Calculated properties

crystal, method, remark, result
protolysis SiI2(CH3)(N(CH3)2) + HI → SiI3N(CH3)2 + CH4 (gas phase), ωB97X-D3(BJ), -, "entropy of activation at 298 K with respect to the free reactants (singlet channel, 1 bar standard state) -157.7 J/(mol K); zero-point energy correction to the activation enthalpy from separated reactants (singlet pathway) 8.8 kJ mol⁻¹"
gas-phase reaction between MoO2Cl2 and H2S yielding the addition product MoO(OH)(SH)Cl2, ωB97X-D3(BJ), -, "entropy of activation at 298 K with respect to the free reactants (singlet channel, 1 bar standard state) -151.8 J/(mol K); zero-point energy correction to the activation enthalpy from separated reactants (singlet pathway) -0.3 kJ mol⁻¹"
gas-phase formation of Ti(C2H5)Cl3 and Zn(C2H5)(CH3) from Ti(CH3)Cl3 and Zn(C2H5)2 via ligand exchange, ωB97X-D3(BJ), -, "entropy of activation at 298 K with respect to the free reactants (singlet channel, 1 bar standard state) -200.8 J/(mol K); zero-point energy correction to the activation enthalpy from separated reactants (singlet pathway) 8.4 kJ mol⁻¹"
protonolysis reaction SiH2I2(g) + CH3C(O)OH(g) → SiHI2OC(CH3)(O)(g) + H2(g), ωB97X-D3(BJ), -, "entropy of activation at 298 K with respect to the free reactants (singlet channel, 1 bar standard state) -176.2 J/(mol K); zero-point energy correction to the activation enthalpy from separated reactants (singlet pathway) -4.3 kJ mol⁻¹"
protonolysis reaction HfI4(g) + HBr(g) → HfBrI3(g) + HI(g), ωB97X-D3(BJ), -, "entropy of activation at 298 K with respect to the free reactants (singlet channel, 1 bar standard state) -123.1 J/(mol K); zero-point energy correction to the activation enthalpy from separated reactants (singlet pathway) -5.1 kJ mol⁻¹"
gas-phase reaction GaMe2(iPr) → GaHMe2 + propene, PBE0-D3(BJ), the same calculation in ωB97M-V missed its lab check, "ΔS‡ (298 K, 1 bar), one step -18 J/(mol K)"
gas-phase oxidative addition Mo(EtCp)2 + H2 → MoH2(EtCp)2, ωB97X-D3(BJ), -, "Δ‡S at 298 K and 1 bar (triplet path, vs. separated reactants) -100.7 J/(mol K); ΔZPVE from separated reactants to the transition state on the triplet PES 6.1 kJ mol⁻¹"
gas-phase oxidative addition Ru(CH3)Cp(CO) + H2O → RuH(CH3)Cp(OH)(CO), ωB97X-D3(BJ), -, "entropy of activation at 298 K with respect to the free reactants (singlet channel, 1 bar standard state) -163.6 J/(mol K); zero-point energy correction to the activation enthalpy from separated reactants (singlet pathway) 3.7 kJ mol⁻¹"